RPBE gives a (111) slab of LaPd6Sn [Fm-3m] an adsorption energy of whole CO2 in RPBE of -0.90 eV.
r2SCAN+rVV10 predicts that RbKNa2Bi2Si2O7(CO3)2 [P1] has a density of 4.63 g/cm³, an energy above competing phases of 46 meV/atom and a cohesive energy of 5.16 eV/atom.
DFT (r2SCAN) gives MnTa35N18 [Cm] an energy of formation of -1.01 eV/atom.
DFT (r2SCAN) gives W9Si [P4/nmm] (no spin) a volume of 15.5 Å³/atom.